r²SCAN run on Si-site Al at the interface of TiSi2(111) (C54 structure) with silicon (001), 1.12 x 10^14 cm^-2 (remark: the reference site may not be converged; an idealized interface; this method failed its lab check) finished: segregation energy (from the interior of Si) = -1.32 eV, segregation energy (from the interior of C54-TiSi2) = -0.66 eV, partition energy (inside C54-TiSi2 less inside Si) = -0.66 eV
r²SCAN run on O as an interstitial at the interface of NiSi(101) on Si(111), 0.97×10¹⁴ per cm² (remark: another sort of site lies lower; an idealized interface; this method failed its lab check) finished: segregation energy (from the interior of Si) = -0.58 eV, segregation energy (from the interior of NiSi) = -3.17 eV, shift of the electron barrier (doped less clean) = -0.01 eV
HSE06 run on interstitial Cu at the In0.5Al0.5P/In0.5Ga0.5P(001) interface, 1.55 x 10^14 cm^-2 finished: segregation energy (from the interior of In0.5Ga0.5P) = -0.07 eV, segregation energy (from the interior of In0.5Al0.5P) = 0.01 eV, partition energy (inside In0.5Al0.5P less inside In0.5Ga0.5P) = -0.08 eV
r²SCAN run on type-B CoSi2(111)/Si(111) contact with Zr dopant on the interfacial Co site, 1.95 x 10^14 cm^-2 (remark: another sort of site lies lower; the contact is strongly strained; a lone dopant may differ; an idealized interface; this method failed its lab check) finished: segregation energy (from the interior of CoSi2) = 0.56 eV
HSE06 run on interstitial Na at the SiO2/Si0.5Ge0.5(001) interface, 1.62 x 10^14 cm^-2 (remark: a nearly equal site gives another shift; a lone dopant may differ; an idealized interface; this method failed its lab check) finished: segregation energy (from the interior of Si0.5Ge0.5) = -1.88 eV
r²SCAN run on H as an interstitial at the interface of TiN(111) on GaN(10-10), 3.03×10¹⁴ per cm² (remark: the contact is strongly strained; the reference site may not be converged; a lone dopant may differ; an idealized interface; this method failed its lab check on Si and Ge) finished: segregation energy (from the interior of GaN) = -4.19 eV, segregation energy (from the interior of TiN) = -3.43 eV, partition energy (inside TiN less inside GaN) = -0.77 eV
r²SCAN run on interstitial H at the AlN/GaN(0001) interface, 2.85 x 10^14 cm^-2 finished: segregation energy (from the interior of GaN) = -0.01 eV, segregation energy (from the interior of AlN) = 0.00 eV, partition energy (inside AlN less inside GaN) = -0.01 eV, shift of the band offsets (AlN less GaN) = -0.15 eV
HSE06 run on Ge in place of Ga at the interface of InAs on GaSb(001), 1.33×10¹⁴ per cm² finished: segregation energy (from the interior of GaSb) = -0.02 eV
r²SCAN run on C49-TiSi2(021)/Si(110):P_Si, interface site, 0.6 x 10^14 cm^-2 (remark: the contact is strongly strained; the reference site may not be converged; an idealized interface; this method failed its lab check) finished: segregation energy (from the interior of Si) = -1.12 eV, segregation energy (from the interior of C49-TiSi2) = -0.61 eV
r²SCAN run on fluorine on an interstitial interface site of a PtSi(001) film on Si(001), 0.84 x 10^14 cm^-2 (remark: another sort of site lies lower; an idealized interface; this method failed its lab check) finished: segregation energy (from the interior of Si) = -2.02 eV, segregation energy (from the interior of PtSi) = -2.81 eV, partition energy (inside PtSi less inside Si) = 0.79 eV
r²SCAN run on C_Si at the TiSi(001)/Si(111) interface, 1.95 x 10^14 cm^-2 (remark: another sort of site lies lower; the contact is strongly strained; a lone dopant may differ; an idealized interface; this method failed its lab check) finished: segregation energy (from the interior of Si) = -1.07 eV, segregation energy (from the interior of TiSi) = -1.76 eV, partition energy (inside TiSi less inside Si) = 0.69 eV
HSE06 run on Be substituting for In at the TiN(001)/InP(001) interface, 1.43 x 10^14 cm^-2 (remark: the reference site may not be converged; an idealized interface; the same calculation in r2SCAN failed its lab check on Si and Ge) finished: segregation energy (from the interior of InP) = -0.82 eV
r²SCAN run on yttrium substitution for nickel at the NiSi(100)/Si(111) interface, 1.3 x 10^14 cm^-2 (remark: another sort of site lies lower; the contact is strongly strained; a lone dopant may differ; an idealized interface; this method failed its lab check) finished: segregation energy (from the interior of NiSi) = -1.96 eV
r²SCAN run on Sn_Si at the ScSi(010)/Si(001) interface, 1.69 x 10^14 cm^-2 (remark: an idealized interface; this method failed its lab check) finished: segregation energy (from the interior of Si) = -0.04 eV, segregation energy (from the interior of ScSi) = -0.18 eV, partition energy (inside ScSi less inside Si) = 0.13 eV
r²SCAN run on Al_Si at the TiSi(101)/Si(001) interface, 1.69 x 10^14 cm^-2 (remark: an idealized interface; this method failed its lab check) finished: segregation energy (from the interior of Si) = -1.24 eV, segregation energy (from the interior of TiSi) = -0.98 eV, partition energy (inside TiSi less inside Si) = -0.26 eV, shift of the electron barrier (doped less clean) = 0.08 eV
r²SCAN run on PtSi(110)//Si0.5Ge0.5(111) interface, As on Ge/Si site, 1.25 x 10^14 cm^-2 (remark: a nearly equal site gives another shift; the reference site may not be converged; a lone dopant may differ; an idealized interface; this method failed its lab check) finished: segregation energy (from the interior of Si0.5Ge0.5) = -0.88 eV, segregation energy (from the interior of PtSi) = -1.66 eV, partition energy (inside PtSi less inside Si0.5Ge0.5) = 0.78 eV
HSE06 run on P in place of Ge at the interface of TiGe2(010) on Ge(001), 1.24×10¹⁴ per cm² (remark: the contact is strongly strained; the reference site may not be converged; an idealized interface; the same calculation in r2SCAN failed its lab check) finished: segregation energy (from the interior of Ge) = -1.51 eV, segregation energy (from the interior of TiGe2) = -0.45 eV, partition energy (inside TiGe2 less inside Ge) = -1.06 eV
r²SCAN run on Si(001)/CoSi2(001) heterointerface having a half plane of Co atoms, with Sb atoms occupying Si sites, 0.84 x 10^14 cm^-2 (remark: the contact is strongly strained; the reference site may not be converged; an idealized interface; this method failed its lab check) finished: segregation energy (from the interior of Si) = -0.78 eV, segregation energy (from the interior of CoSi2) = -1.28 eV
HSE06 run on interstitial fluorine segregated at the NiGe(212)/Ge(001) interface, 1.55 x 10^14 cm^-2 (remark: another sort of site lies lower; the contact is strongly strained; an idealized interface; the same calculation in r2SCAN failed its lab check) finished: segregation energy (from the interior of Ge) = -1.41 eV, segregation energy (from the interior of NiGe) = -2.62 eV, partition energy (inside NiGe less inside Ge) = 1.21 eV
r²SCAN run on B_Ge at the NiGe(101)/Ge(111) interface, 1.79 x 10^14 cm^-2 (remark: an idealized interface; this method failed its lab check) finished: segregation energy (from the interior of Ge) = -0.42 eV, segregation energy (from the interior of NiGe) = -0.53 eV, partition energy (inside NiGe less inside Ge) = 0.11 eV
r²SCAN run on Pt substituting for Zr at the ZrB2(0001)/GaN(0001) interface, 2.85 x 10^14 cm^-2 (remark: a lone dopant may differ; an idealized interface; this method failed its lab check on Si and Ge) finished: segregation energy (from the interior of ZrB2) = -2.82 eV
r²SCAN run on Si/Si0.75Ge0.25(001) heterojunction with H incorporated interstitially at the interface, 0.83 x 10^14 cm^-2 (remark: the alloy is an ordered stand-in) finished: segregation energy (from the interior of Si0.75Ge0.25) = -0.05 eV, segregation energy (from the interior of Si) = 0.00 eV
HSE06 run on F as an interstitial at the interface of C49-TiSi2(010) on Si(001), 1.69×10¹⁴ per cm² (remark: another sort of site lies lower; the contact is strongly strained; this method puts another site lower; a lone dopant may differ; an idealized interface; the same calculation in r2SCAN failed its lab check) finished: segregation energy (from the interior of Si) = -1.72 eV, segregation energy (from the interior of C49-TiSi2) = -3.82 eV, partition energy (inside C49-TiSi2 less inside Si) = 2.10 eV
HSE06 run on Cl as an interstitial at the interface of GeO2 on Ge(001), 1.55×10¹⁴ per cm² (remark: another sort of site lies lower; a nearly equal site gives another shift; an idealized interface; this method failed its lab check) finished: segregation energy (from the interior of Ge) = -1.76 eV